Task: estimate the r2SCAN+rVV10 result for CaYCuI6 (calcium yttrium copper iodide) (space group P312, trigonal).
Answer: magnetic moment 0.0 μB/atom

Q: What does effective-mass theory with HSE06 parameters and dopant level give for GaAs with 1.5×10¹⁴ cm⁻³ Ge at +0.6% strain (remark: the next with an even envelope)?
A: The ΔE to the next level is 20.1 meV.

Task: estimate the DFT code (PBEsol) result for Ge: germanium with 2 N and 1 Si added, in charge state +2, structure 010c96.
Answer: energy change from the start -0.66 eV

Q: What does RPBE give for a (0 0 1) slab of ThTiSb (thorium titanium antimonide) (space group I4/mmm, tetragonal)?
A: The final-state energy EFS for CH4 dissociation (adjacent fragments, RPBE) is 0.36 eV.

Task: estimate the VASP (RPBE) result for Pt3In/Ir/Re(0001) at +2% strain, 250 °C.
Answer: lowest ΔE for place exchange with the second layer 1.09 eV, ΔE_ads(CO) -0.963 eV and C-O stretch freq. (CO, top site) 2059 cm⁻¹

Task: estimate the DFT (r2SCAN) result for the La-Zn-Ga compound LaZnGa (space group Pnma, orthorhombic).
Answer: magnetic moment 0.0 μB/atom

Q: What does DFT (r2SCAN) give for a (10-10) slab of Er-Pt compound Er5Pt3 (space group P6_3/mcm, hexagonal)?
A: The surface energy γ is 1.2 J/m^2.

Q: What does DFT (r2SCAN) give for CdCo2O4 spinel?
A: The E_f is -1.3 eV per atom.

Q: What does our DFT code (PBEsol) give for Cu: the Cu(111) surface with 1 F and 2 S added, structure ffcfd4?
A: The energy change from the start is 0.11 eV.

Q: What does G0W0 with the Wannier-Mott model (from r2SCAN) give for InAsO4 (space group P2/c, monoclinic)?
A: The lowest direct exciton energy (G0W0+BSE) is 3.62 eV.

Task: estimate the hybrid DFT (HSE06) result for K3Cu3Nb2Se8 (space group C2/c).
Answer: theoretical minimum direct energy gap 2.55 eV

Task: estimate the r2SCAN+rVV10 result for Tl2Zn3O4 (thallium zinc oxide) (space group C2/c, monoclinic).
Answer: atomic volume 15 Å3/atom

Q: What does our DFT code (r2SCAN) give for boron-doped silicon grown at 1200 °C with a dopant concentration of 10^17.9 cm⁻³ (remark: in holes, at the solubility limit)?
A: The log10 doping limit (cm⁻³) is 20.15.

Q: What does DFT (r2SCAN) give for a (12-32) slab of Ba-Ni-Be compound BaNi12Be6 (space group R-3m, rhombohedral) (without spin polarization) (remark: perhaps lowered by a distortion)?
A: The surface energy γ is 1.9 J/m^2.

Task: estimate the DFT (r2SCAN) result for CaLa3H11 (calcium lanthanum hydride) (space group Pm-3m, cubic).
Answer: crystallographic density Dx 4.49 g/cm3, ΔE vs. competing phases 23 meV per atom and cohesive energy Ec 3.30 eV per atom

Q: What does DFT-PBEsol give for Na2MoO4 (sodium molybdenum oxide) (space group Cmcm, orthorhombic)?
A: The crystallographic density Dx is 3.25 g/cm3.
In experiments on Na2MoO4 (cubic, H1_1 type, Fd-3m), the density is 3.6 g/cm³.

Task: estimate the DFT (r2SCAN) result for NaSi(CN2)N (space group Pca2_1, orthorhombic).
Answer: E_f -0.7 eV per atom

Task: estimate the DFT code (r2SCAN) result for Na-doped (10^19 cm⁻³) SnSe alloyed with 30% SnS and grown at 600 °C with an anion share of 1.
Answer: log10 of the hole concentration in cm⁻³ 20.23, log10 of the compensating charge concentration in cm⁻³ 14.62, log10 of the solubility limit in cm⁻³ 20.56 and supersaturation expressed as a chemical potential difference -0.381 eV

Task: estimate the DFT (r2SCAN) result for a (1 0 0) slab of SmNi2Sb2 (samarium nickel antimonide) (space group P4/nmm, tetragonal).
Answer: molecular CH4 adsorption energy (DFT, r2SCAN) -0.24 eV

Task: estimate the r2SCAN+rVV10 result for Cs2AgBiBr6 (cesium silver bismuth bromide) (space group Fm-3m, cubic).
Answer: magnetic moment 0.0 μB/atom

Task: estimate the DFT-PBE result for KNi2Si2 (space group I4/mmm).
Answer: magnetic moment 0.0 μB/atom

Task: estimate the DFT-PBEsol result for InAs on GaIn3PAs3 at +1% strain, cation first.
Answer: magnitude of the barrier-layer strain εb 1.65 %

Q: What does DFT-PBE give for RbLiIr4B4 (space group P4/mmm)?
A: The atomic volume is 16 Å3/atom.

Task: estimate the hybrid DFT (HSE06) result for pyrochlore Nd2Ti2O7 (remark: 4f levels left out).
Answer: theoretical minimum direct energy gap 4.47 eV

Task: estimate the r2SCAN+rVV10 result for BiScO4 (bismuth scandium oxide) (space group P2/c, monoclinic).
Answer: ΔE vs. competing phases 18 meV per atom

Task: estimate the DFT code (PBEsol) result for SiC: 4H-SiC with 1 C and 2 N added, structure 076c9a.
Answer: energy change from the start 0.21 eV

Task: estimate the an independent-particle absorption spectrum with spin-orbit coupling (PBE, with HSE06's shift) result for HgU2O7 (space group C2/m) (gap: HSE06, wavelength: 589, thickness: 500).
Answer: theoretical absorption onset offset E_onset − Eg including SOC 0.34 eV, spread in the absorption edge across light polarizations with SOC 0.05 eV, absorption coefficient α at λ = 589 nm (SOC included) 0.00 per μm, maximum theoretical photovoltaic efficiency of a 500 nm thick absorber layer including spin-orbit coupling 2.7 %, n(589 nm) with SOC 2.89 and optical birefringence at λ = 589 nm with spin-orbit interaction 0.199

Q: What does DFT-PBE give for the Sr-Lu-Rh compound SrLu4Rh5 (space group P4/mmm, tetragonal)?
A: The E_f is -0.8 eV per atom.

Q: What does hybrid DFT (HSE06) give for NeAs4XeO6 (space group Cm, monoclinic)?
A: The theoretical energy gap is 5.5 eV.

Task: estimate the DFT (r2SCAN) result for CaSm2Pd2 (space group C2/m).
Answer: E_f -0.7 eV per atom

Q: What does DFT-PBE give for LaIrP (space group I41md)?
A: The magnetic moment is 0.0 μB/atom.

Task: estimate the DFT (r2SCAN) result for a (1 1 1) slab of Rb-Sr-Pd compound RbSrPd4 (space group F-43m, cubic).
Answer: surface energy γ 0.7 J/m^2